At the DFT (PBEsol) level, a (110) film of SiO2 (silicon(IV) oxide) (~11 Å thick, outermost O replaced by S) shows a conduction band minimum below the vacuum level of 4.08 eV.